optB86b-vdW gives monolayer SnSSe on monolayer HfSe2, S-Sn-Se from the bottom, in AbC BcA stacking (atomic planes listed from the bottom, A/B/C for anions, layers strained to share one in-plane unit cell) (remark: not checked against measurements; sensitive to the choice of valence shells) an E_rel (reference: AbC AbC stacking) of 23.14 meV per unit cell and an interlayer separation measured between the facing planes of atoms of 3.071 angstrom.
r2SCAN+rVV10 gives a parallel bilayer of CdI2-type ZnBr2 on SnS2 in AbC CaB stacking (atomic planes listed from the bottom, A/B/C for anions, layers strained to share one in-plane unit cell) (remark: not checked against measurements) an E_rel (reference: AbC AbC stacking) of 60.28 meV per unit cell, an interlayer separation measured between the facing planes of atoms of 3.817 angstrom and an electrostatic potential of the top vacuum region relative to the bottom one of 17.8 mV.
r2SCAN+rVV10 predicts that an AbC CaB-derived SnSSe/ZrS2 bilayer with the upper SnSSe layer translated by 5/12 of the long diagonal, S-Sn-Se from the bottom (sites lettered from the bottom, anions upper-case, strained to a shared lattice, AbC AbC at 1/3) (remark: not checked against measurements) has an E_rel (reference: AbC AbC stacking) of 10.61 meV per unit cell, an interlayer separation measured between the facing planes of atoms of 3.072 angstrom and an electrostatic potential of the top vacuum region relative to the bottom one of 288.0 mV.
optB86b-vdW gives monolayer PtSSe on monolayer ZrS2, S-Pt-Se from the bottom, in AbC BcA stacking (atomic planes listed from the bottom, A/B/C for anions, layers strained to share one in-plane unit cell) (remark: not checked against measurements; sensitive to the choice of valence shells) an E_rel (reference: AbC AbC stacking) of 34.37 meV per unit cell and an interlayer separation measured between the facing planes of atoms of 2.988 angstrom.
rev-vdW-DF2 gives the HfSSe-on-HfS2 bilayer with the HfSSe layer ordered Se-Hf-S upward, in the intermediate stacking midway between AbC AbC and AbC BcA (atomic planes listed from the bottom, A/B/C for anions, layers strained to share one in-plane unit cell) (remark: not checked against measurements; sensitive to the choice of valence shells) an E_rel (reference: AbC AbC stacking) of 27.25 meV per unit cell and an interlayer separation measured between the facing planes of atoms of 3.157 angstrom.
r2SCAN+rVV10 gives a parallel bilayer of MgI2 with its upper layer shifted 5/6 of the cell's long diagonal from AbC CaB stacking (sites lettered from the bottom, anions in capitals, AbC AbC is at 1/3) (remark: not checked against measurements) an E_rel (reference: AbC AbC stacking) of 40.93 meV per unit cell and an interlayer separation measured between the facing planes of atoms of 3.995 angstrom.
r2SCAN+rVV10 predicts that a bilayer of PtSSe (S-Pt-Se from the bottom) on SnS2 with its upper layer shifted 1/6 of the cell's long diagonal from AbC CaB stacking (sites lettered from the bottom, anions in capitals, strained to a common lattice, AbC AbC is at 1/3) (remark: not checked against measurements) has an E_rel (reference: AbC AbC stacking) of 59.54 meV per unit cell, an interlayer separation measured between the facing planes of atoms of 3.410 angstrom and an electrostatic potential of the top vacuum region relative to the bottom one of 643.2 mV.
r2SCAN+rVV10 gives a bilayer of BiTeBr (Br-Bi-Te from the bottom) on BiTeBr (Te-Bi-Br from the bottom) with its upper layer shifted 5/12 of the cell's long diagonal from AbC CaB stacking (bottom-up stacking notation with anions in capitals, the AbC AbC registry lies at 1/3) (remark: not checked against measurements) an E_rel (reference: AbC AbC stacking) of 10.74 meV per unit cell and an interlayer separation measured between the facing planes of atoms of 3.071 angstrom.
DFT-LDA predicts that a parallel bilayer of GeI2 in AbC CaB stacking (site letters run upward through the stack, cations lowercase and anions uppercase) (remark: not checked against measurements) has an E_rel (reference: AbC AbC stacking) of 68.86 meV per unit cell and an interlayer separation measured between the facing planes of atoms of 3.935 angstrom.
rev-vdW-DF2 predicts that a parallel bilayer of CdI2-type ZnBr2 on PtSe2 in AbC BcA stacking (sites lettered from the bottom, anions in capitals, strained to a common lattice) (remark: not checked against measurements; sensitive to the choice of valence shells) has an E_rel (reference: AbC AbC stacking) of -0.98 meV per unit cell and an interlayer separation measured between the facing planes of atoms of 3.158 angstrom.